DFT results

1. (001) Sn₂ZnO₅ surface (Cmcm), slab thickness = 15.4 Å: rigid-ion Morse (force field) γ_surf 2.00 J m-2
2. IGZO (InGaZnO₄) (R3m), (11-20) facet, slab thickness = 6.6 Å: vdW-DF (remark: doubtful: it includes the strain energy of another functional's geometry) γ_surf 1.11 J m-2
3. (001) rock-salt lanthanum phosphide surface, slab thickness = 18.1 Å: PBEsol (remark: doubtful: it includes the strain energy of another functional's geometry) γ_surf 0.70 J m-2
4. (001) rock-salt lead telluride surface, slab thickness = 16.1 Å: PBE (remark: doubtful: it includes the strain energy of another functional's geometry) γ_surf 0.16 J m-2
5. (100) Th2S3-type titanium(III) oxide surface, slab thickness = 7.8 Å: PBEsol γ_surf 1.07 J m-2
6. TaTiC2 (P4/mmm), (110) surface, 8.8 Å film: revPBE (remark: doubtful: it includes the strain energy of another functional's geometry) γ_surf 1.41 J m-2
7. (010) TaTiSi₄ surface (Amm2), slab thickness = 7.1 Å: PBEsol γ_surf 2.01 J m-2
8. Pb2SSe (R-3m), (10-10) surface, 4.9 Å film: PBE (remark: doubtful: it includes the strain energy of another functional's geometry) γ_surf 0.26 J m-2
9. YSc2N3 (P-3m1), (10-10) surface, 11.3 Å film: MACE-MPA-0 (machine-learned potential) γ_surf 2.38 J m-2
10. (0001) Co₂Mn surface (P-3m1), slab thickness = 5.9 Å: PBEsol (remark: doubtful: it includes the strain energy of another functional's geometry) γ_surf 2.55 J m-2
11. (100) Sn₄PbSe₅ surface (I4/mmm), slab thickness = 4.2 Å: PBEsol γ_surf 0.25 J m-2
12. gallium phosphide (GaP) (R-3m), (0001) facet, slab thickness = 12.6 Å: PET-OMat-S (machine-learned potential) γ_surf 1.12 J m-2; vs experimental value: GaP (F-43m): surface energy 0.94 J/m² ((110) face, fracture energy, fracture experiments)
13. (110) PbCdPt surface (F-43m), slab thickness = 6.9 Å: MACE-MPA-0 (machine-learned potential) γ_surf 0.53 J m-2
14. NbSiC2 (R3m), (11-20) surface, 4.8 Å film: PBEsol γ_surf 1.99 J m-2
15. (010) InScN₂ surface (C2/m), slab thickness = 8.1 Å: PBEsol γ_surf 2.28 J m-2
16. (0001) 4H-gold surface, slab thickness = 7.2 Å: PBEsol γ_surf 0.95 J m-2; vs experimental value: Au (fcc, Fm-3m): mean surface energy 1.4 J/m²
17. hcp Ru (P63/mmc), (0001) surface, 12.9 Å film: PBEsol γ_surf 3.02 J m-2
18. (0001) CrW₄ surface (R-3m), slab thickness = 13.5 Å: PBE γ_surf 3.69 J m-2
19. rock-salt NaF (Fm-3m), (001) surface, 11.4 Å film: r2SCAN γ_surf 0.37 J m-2
20. CsPbBr3 (I4/mcm), (100) surface, 8.1 Å film: PBEsol γ_surf 0.12 J m-2
21. (001) rock-salt rubidium chloride surface, slab thickness = 10.0 Å: r2SCAN γ_surf 0.13 J m-2
22. silicon carbide (SiC) (R-3m), (11-20) facet, slab thickness = 7.7 Å: PBE γ_surf 2.40 J m-2; vs experimental value: SiC (hexagonal, P63mc): mean surface energy 3 J/m²
23. Al6SbP2As3 (P31m), (10-10) surface, 12.0 Å film: PBE (remark: doubtful: it includes the strain energy of another functional's geometry) γ_surf 0.71 J m-2
24. V2RuCoGe2 (Pmn21), (100) surface, 3.8 Å film: r2SCAN γ_surf 1.84 J m-2